First-principles data

We ran r2SCAN+rVV10 on Li2BaSiO4 in No. 121 and found that its CBM effective mass is 0.51 m0.